compound	space group	method	volume [Å³/atom]
InGaAl2Sb2As2	Cm	MACE-MPA-0 (machine-learned potential)	22.4